Computed values

Q: What does PBEsol give for a neutral Sn interstitial in monoclinic Ag2CdSnS2Se2 (space group C2, #5) (supercell size: 32 atoms, reference: pure elements)?
A: The defect formation energy is 0.96 eV.

Q: What does PBEsol give for a neutral Nb interstitial in tetragonal BaNb5O8 (space group P4/m, #83) (supercell size: 28 atoms, reference: pure elements)?
A: The defect formation energy is 7.24 eV.

Q: What does r²SCAN give for a neutral Cs antisite on the K site in trigonal CsKCd2P2 (space group P-3m1, #164) (supercell size: 24 atoms, reference: pure elements)?
A: The defect formation energy is 0.34 eV.

Q: What does HSE06 give for the neutral Pd vacancy (6-fold site) in tetragonal Pd5Se8 (space group I-4m2, #119) (26-atom cell, Pd-rich growth conditions) (remark: doubtful: it includes the strain energy of another functional's geometry)?
A: The defect formation energy is 2.63 eV.

Task: estimate the r²SCAN result for a neutral Ta vacancy (site 2 of 2) in TaWMoP3 (space group Pmm2) (48-atom cell, from the pure elements).
Answer: defect formation energy 3.27 eV

Q: What does PBEsol give for a neutral Nb vacancy (7-fold site) in Nb5Si4 (space group P63/mcm) (36-atom cell, Nb-rich)?
A: The defect formation energy is 1.94 eV.

Task: estimate the HSE06 result for a neutral Ag antisite on the Pd site (site 4 of 4) in tetragonal PtPd9Ag2 (space group P4/mmm, #123) (supercell size: 24 atoms, reference: pure elements) (remark: doubtful: it includes the strain energy of another functional's geometry).
Answer: defect formation energy -0.16 eV

Task: estimate the HSE06 result for a neutral Pd interstitial in orthorhombic BaPd4B (space group Pnma, #62) (supercell size: 24 atoms, reference: pure elements) (remark: doubtful: it includes the strain energy of another functional's geometry).
Answer: defect formation energy 2.15 eV

Q: What does HSE06 give for a neutral Zn antisite on the Cu site (site 3 of 3) in tetragonal AgCu3Zn4 (space group P4/mmm, #123) (supercell size: 32 atoms, reference: pure elements) (remark: doubtful: it includes the strain energy of another functional's geometry)?
A: The defect formation energy is 0.32 eV.

Task: estimate the PET-OMat-S+D3(BJ) (machine-learned potential) result for the neutral P vacancy (site 4 of 6) in triclinic GaAl4BP6 (space group P1, #1) (supercell size: 24 atoms, reference: pure elements).
Answer: defect formation energy 3.18 eV

Q: What does HSE06 give for a neutral In vacancy (site 3 of 4) in In2GaAlSb4 (space group Pm) (32-atom cell, from the pure elements) (remark: doubtful: it includes the strain energy of another functional's geometry)?
A: The defect formation energy is 3.13 eV.

Q: What does HSE06 give for the neutral Na vacancy (next to 3 S and 3 Se) in trigonal Na2Nb2Se3S (space group P3m1, #156) (supercell size: 32 atoms, reference: pure elements) (remark: doubtful: it includes the strain energy of another functional's geometry)?
A: The defect formation energy is 1.34 eV.

Q: What does HSE06 give for a neutral Fe antisite on the Al site (14-fold site) in tetragonal NdFe4Al8 (space group I4/mmm, #139) (supercell size: 26 atoms, reference: pure elements) (remark: doubtful: it includes the strain energy of another functional's geometry)?
A: The defect formation energy is 0.21 eV.

Task: estimate the HSE06 result for the neutral Hf vacancy in monoclinic Ti5Hf2C2N5 (space group C2/m, #12) (supercell size: 42 atoms, reference: pure elements) (remark: doubtful: it includes the strain energy of another functional's geometry).
Answer: defect formation energy 4.32 eV

Task: estimate the SevenNet-0 (machine-learned potential) result for the neutral Sc vacancy in tetragonal ScRuGa5 (space group P4/mmm, #123) (supercell size: 28 atoms, reference: pure elements).
Answer: defect formation energy 2.41 eV

Task: estimate the r²SCAN result for the neutral Na vacancy in monoclinic CsNaHgTe2 (space group C2/m, #12) (supercell size: 30 atoms, reference: pure elements).
Answer: defect formation energy 2.81 eV

Task: estimate the PBEsol result for the neutral Rb vacancy in rhombohedral rubidium tin trichloride (space group R-3, #148) (supercell size: 30 atoms, reference: pure elements) (remark: doubtful).
Answer: defect formation energy 3.91 eV

Q: What does r²SCAN give for the neutral W vacancy (next to 10 Si) in orthorhombic W3Mo2GeSi9 (space group Fmm2, #42) (supercell size: 45 atoms, reference: pure elements)?
A: The defect formation energy is 3.51 eV.

Q: What does TM give for the neutral Al vacancy (site 1 of 2) in tetragonal GaAl3N4 (space group P-4m2, #115) (supercell size: 32 atoms, reference: pure elements) (remark: doubtful: it includes the strain energy of another functional's geometry)?
A: The defect formation energy is 8.95 eV.

Task: estimate the HSE06 result for a neutral Ti antisite on the Sr site (site 2 of 2) in trigonal Sr3NbTi2O9 (space group P-3m1, #164) (supercell size: 30 atoms, reference: pure elements) (remark: doubtful: it includes the strain energy of another functional's geometry).
Answer: defect formation energy 3.70 eV

Q: What does MACE-MPA-0 (machine-learned potential) give for a neutral N interstitial in tetragonal MoCo8 (space group I4/mmm, #139) (27-atom cell, Co-rich growth conditions)?
A: The defect formation energy is 0.33 eV.

Task: estimate the r²SCAN result for a neutral O interstitial in CuGe2P3 (space group Imm2) (30-atom cell, from the pure elements).
Answer: defect formation energy -1.24 eV

Q: What does PBEsol give for a neutral O interstitial in CaSiF6 (space group R-3) (32-atom cell, from the pure elements)?
A: The defect formation energy is 2.38 eV.

Task: estimate the r²SCAN result for the neutral Zr vacancy (10-fold site) in monoclinic Zr3CoSi3 (space group C2/m, #12) (supercell size: 42 atoms, reference: pure elements).
Answer: defect formation energy 3.80 eV

Q: What does LDA give for a neutral N interstitial in Zr4AlAs (space group P4/mcc) (24-atom cell, from the pure elements) (remark: doubtful: it includes the strain energy of another functional's geometry)?
A: The defect formation energy is -2.79 eV.

Q: What does r²SCAN give for the neutral O vacancy (site 1 of 2) in rhombohedral LiGaMn2O6 (space group R3, #146) (supercell size: 40 atoms, reference: pure elements)?
A: The defect formation energy is 3.81 eV.

Task: estimate the BEEF-vdW result for the neutral S vacancy (site 2 of 4) in triclinic Ag2AlAsS4 (space group P1, #1) (supercell size: 32 atoms, reference: pure elements) (remark: doubtful: it includes the strain energy of another functional's geometry).
Answer: defect formation energy 1.26 eV

Q: What does LDA give for the neutral Ga vacancy (site 2 of 5) in monoclinic Ga5Al3P2As6 (space group Pm, #6) (supercell size: 32 atoms, reference: pure elements) (remark: doubtful: it includes the strain energy of another functional's geometry)?
A: The defect formation energy is 3.50 eV.

Task: estimate the OFR2 result for a neutral Cu interstitial in monoclinic CdHg2S3 (space group C2, #5) (supercell size: 24 atoms, reference: pure elements) (remark: doubtful: it includes the strain energy of another functional's geometry).
Answer: defect formation energy 1.20 eV

Task: estimate the r²SCAN result for the neutral Rh vacancy in cubic ZrRhZnIn (space group F-43m, #216) (supercell size: 32 atoms, reference: pure elements).
Answer: defect formation energy 2.08 eV

Q: What does PBEsol give for the neutral O vacancy in tetragonal La2BiO2 (space group I4/mmm, #139) (supercell size: 25 atoms, reference: pure elements)?
A: The defect formation energy is 5.86 eV.

Q: What does r²SCAN give for a neutral Ca interstitial in tetragonal BaCaGa (space group P4/nmm, #129) (supercell size: 24 atoms, reference: pure elements)?
A: The defect formation energy is 0.36 eV.